Ag$_2$SiSe$_3$(110) slab (Cc) by r2SCAN (remark: may be polar) => γ$_{surf}$ 0.30 J/m²
LiZnInF$_6$(10$\bar{1}$1) slab (P321) by r2SCAN => γ$_{surf}$ 0.62 J/m²
Bi$_2$OF$_4$(110) slab (C2/c) by r2SCAN+rVV10 => γ$_{surf}$ 0.48 J/m²
NbFe3Ni12 (P4/mmm), (100) surface by r2SCAN => γ$_{surf}$ 2.56 J/m²
RbCuO(110) slab (I4/mmm) by r2SCAN+rVV10 => γ$_{surf}$ 0.34 J/m²
Fe$_5$Ir(131) slab (Cmmm) by r2SCAN => γ$_{surf}$ 2.52 J/m²
spinel MgRh$_2$O$_4$(211) slab (Fd$\bar{3}$m) by r2SCAN => γ$_{surf}$ 2.02 J/m²
MgHgGe$_2$P$_4$(001) slab (I$\bar{4}$) by r2SCAN+rVV10 => γ$_{surf}$ 0.96 J/m²
SbTe$_5$(001) slab (P2/m) by r2SCAN+rVV10 => γ$_{surf}$ 0.36 J/m²
MoNiP (P-62m), (20-21) surface, no spin by r2SCAN => γ$_{surf}$ 2.12 J/m²
SrGaSn(10$\bar{1}$3) slab (P6$_3$/mmc) by r2SCAN+rVV10 => γ$_{surf}$ 0.79 J/m²
RaSrTi$_2$O$_6$(001) slab (P4/mmm) by r2SCAN => γ$_{surf}$ 0.87 J/m²
MgAs$_2$(100) slab (I4$_1$22) by r2SCAN => γ$_{surf}$ 0.69 J/m²
HgZnSeS (R3m), (01-15) surface by r2SCAN (remark: may be polar) => γ$_{surf}$ 0.42 J/m²
SiS (Pnma), (210) surface by r2SCAN => γ$_{surf}$ 0.04 J/m²
Ba$_2$NiUO$_6$(111) slab (Fm$\bar{3}$m) by r2SCAN+U => γ$_{surf}$ 0.98 J/m²